compound & space group & system & method & remark & result \\
\hline
TiIn2 & Cmmm & (010) surface, 13.1 Å film & HSE & - & density of states within about 0.2 eV of the Fermi energy 0.351 states/eV per atom \\
Hf$_2$BN(100) surface & #63 & slab thickness = 8.3 Å & HSE & doubtful & density of states within about 0.2 eV of the Fermi energy 0.347 states/eV per atom \\
ScZrSi(100) surface & #129 & slab thickness = 8.0 Å & HSE & - & density of states within about 0.2 eV of the Fermi energy 0.717 states/eV per atom \\
BaGa$_2$Ge$_2$ & #63 & - & GGA-PBEsol & - & density of states within about 0.2 eV of the Fermi energy 0.171 states/eV per atom; shear modulus (VRH average) 30.53 GPa; Hill Young's modulus E$_H$ 76.95 GPa; Voigt-Reuss-Hill Poisson ratio ν$_{VRH}$ 0.260; longitudinal sound speed in the polycrystalline material 3.978 km s⁻¹; S-wave velocity of the polycrystalline material 2.264 km s⁻¹ \\